Task: estimate the DFT-r2SCAN result for an N dangling bond (backed by two Si) with added H near the interface of nitrided SiO2 on Si(001) (2.0 Å into the amorphous SiO2 from interface 2) (remark: one site in one model; a lower structure may be missing; the same calculation in HSE06 missed its lab check).
Answer: binding energy (positive if bound) relative to interstitial H 5.2 Å into the amorphous SiO2 (Fermi level at the VBM of Si) 3.63 eV, binding energy (positive if bound) relative to interstitial H 5.2 Å into the amorphous SiO2 (Fermi level at mid-gap of Si) 3.63 eV and binding energy (positive if bound) relative to interstitial H 5.2 Å into the amorphous SiO2 (Fermi level at the CBM of Si) 2.88 eV